Simulation summary

compound & symmetry & case & theory & VBM depth below vacuum [eV] \\
\hline
BeZnS2 & - & (11-20) film, about 7 Å thick ({110} on the underlying cubic axes), with O for the outermost S & GGA-PBEsol & 6.0 \\
monoclinic ordered Hf0.5Zr0.5O2 (010) & Pc, no. 7 & 15.1 Å thick & PBE0@PBE & 8.6 \\